crystal & system & theory & remark & potential energy V (zero for the slab at rest with the projectile far away) [eV] \\
\hline
bare MgO(100) & one impact of a neutral 25 eV Ar atom, incident along the normal, on a line that passes 1.09 Å from O at the top and 1.11 Å from Mg at the top, slab at 0 K, at the moment of the greatest force on the projectile & r2SCAN+rVV10 on r2SCAN geometries & not checked against measurements; one trajectory, not a mean & 11.28 \\
bare (100) face of Cu & one impact of a neutral 50 eV Ar atom, incident along the normal, on a line that passes 0.95 Å from Cu at the top and 1.75 Å from Cu at the top, slab at 0 K, at the moment of the greatest force on the projectile & RPBE on r2SCAN geometries & not checked against measurements; one trajectory, not a mean & 20.99 \\
bare (100) face of W & one impact of a neutral 25 eV He atom, incident along the normal, on a line that passes 1.63 Å from W at the top and 1.06 Å from W 1.5 Å below the top, slab at 0 K, at the moment of the greatest force on the projectile & r2SCAN & not checked against measurements; one trajectory, not a mean & 22.36 \\
rearranged configuration of F- and NH-bearing amorphous Si3N4 & one impact of a neutral 5 eV H atom, incident along the normal, aimed at a point 0.1 Å from the highest Si atom, on a line that passes 0.69 Å from F 0.6 Å above the top and 0.10 Å from Si 0.8 Å below the top, slab at 0 K, at the moment of the greatest force on the projectile & r2SCAN+rVV10 on r2SCAN geometries & not checked against measurements; one trajectory, not a mean; a learned potential made the glass & 3.78 \\
a-SiO2 with surface Si–CH3 groups (4.1 nm⁻²) & one impact of a neutral 25 eV Kr atom, incident along the normal, aimed at a point 0.1 Å from the highest Si atom, on a line that passes 1.28 Å from H 1.7 Å above the top and 1.40 Å from C 0.8 Å above the top, slab at 0 K, at the moment of the greatest force on the projectile & RPBE on r2SCAN geometries & not checked against measurements; one trajectory, not a mean; a learned potential made the glass & 12.09 \\
(100) face of TiN with no adsorbed species & one impact of a neutral 25 eV H atom, incident along the normal, aimed at a point 0.1 Å from the highest Ti atom, on a line that passes 0.10 Å from Ti 0.2 Å below the top and 0.10 Å from N 2.2 Å below the top, slab at 0 K, at the moment of the greatest force on the projectile & r2SCAN & not checked against measurements; the pseudopotentials make the closest collision's repulsion too high; one trajectory, not a mean; leaves out the loss to the electrons, which may be larger & 24.36 \\
Mo(110) surface with θ_O = 0.5 ML in threefold hollow sites and (2×1) order & one impact of a neutral 25 eV Kr atom, incident along the normal, aimed at a point 0.1 Å from the highest Mo atom, on a line that passes 1.77 Å from O 1.1 Å above the top and 1.78 Å from O 1.1 Å above the top, slab at 0 K, at the moment of the greatest force on the projectile & r2SCAN & not checked against measurements; one trajectory, not a mean & 14.78 \\
free sheet of graphene & one impact of a neutral 25 eV F atom, incident along the normal, aimed at a point 0.1 Å from the highest C atom, on a line that passes 0.10 Å from C at the top and 1.36 Å from C at the top, slab at 0 K, at the moment of the greatest force on the projectile & RPBE on r2SCAN geometries & not checked against measurements; one trajectory, not a mean & 14.76 \\
reconstructed variant of F-bearing amorphous Al2O3 & one impact of a neutral 35 eV Ar atom, incident along the normal, aimed at a point 0.1 Å from the highest atom, which is F, on a line that passes 0.07 Å from F 1.3 Å above the top and 0.98 Å from Al at the top, slab at 0 K, at the moment of the greatest force on the projectile & PBEsol on r2SCAN geometries & not checked against measurements; one trajectory, not a mean; a learned potential made the glass & 13.19 \\
Si(100)-(2×1):H with one H per dimer Si atom & one impact of a neutral 50 eV Ar atom, incident at 55° from the normal, on a line that passes 1.07 Å from H 1.4 Å above the top and 1.85 Å from Si at the top, slab at 0 K, at the moment of the greatest force on the projectile & r2SCAN & not checked against measurements; one trajectory, not a mean & 20.52 \\
bare monoclinic HfO2(-111) & one impact of a neutral 50 eV Xe atom, incident along the normal, on a line that passes 0.80 Å from O 1.2 Å below the top and 1.59 Å from Hf 1.2 Å below the top, slab at 0 K, at the moment of the greatest force on the projectile & RPBE on r2SCAN geometries & not checked against measurements; one trajectory, not a mean & 20.42 \\
clean Si0.5Ge0.5(100) with the p(2×2) buckled-dimer reconstruction & one impact of a neutral 50 eV Ar atom, incident at 55° from the normal, on a line that passes 0.66 Å from Si 3.0 Å below the top and 1.91 Å from Si 1.8 Å below the top, slab at 0 K, at the moment of the greatest force on the projectile & r2SCAN+rVV10 on r2SCAN geometries & not checked against measurements; one trajectory, not a mean & 17.03 \\
GaN(0001) at an Cl coverage of 3/4 relative to the outermost Ga atoms & one impact of a neutral 25 eV Xe atom, incident along the normal, on a line that passes 1.42 Å from Cl 1.8 Å above the top and 0.16 Å from Ga 0.1 Å below the top, slab at 0 K, at the moment of the greatest force on the projectile & PBEsol on r2SCAN geometries & not checked against measurements; one trajectory, not a mean & 9.83 \\
Ge(100)-(2×1):Cl with one Cl per dimer Ge atom & one impact of a neutral 25 eV Ar atom, incident along the normal, on a line that passes 0.71 Å from Ge 2.6 Å below the top and 1.29 Å from Ge 4.0 Å below the top, slab at 0 K, at the moment of the greatest force on the projectile & PBEsol on r2SCAN geometries & not checked against measurements; one trajectory, not a mean & 16.62 \\
bare amorphous InGaZnO4 & one impact of a neutral 25 eV Cl atom, incident along the normal, on a line that passes 0.86 Å from O 2.0 Å below the top and 1.02 Å from Zn 2.0 Å below the top, slab at 0 K, at the moment of the greatest force on the projectile & PBEsol on r2SCAN geometries & not checked against measurements; one trajectory, not a mean; a learned potential made the glass & 11.13 \\